DFT results

LDA gives a freestanding sheet of Pd3P2S8 (space group P-3m1, No. 164) (1L nanosheet) an enthalpy of formation of -0.36 eV/atom.
PBE+D3 gives the (11-20) surface of GaAlAsSb (space group P3m1) (8.5 Å film) (remark: doubtful: it includes the strain energy of another functional's geometry) an E_surf of 0.61 J m-2.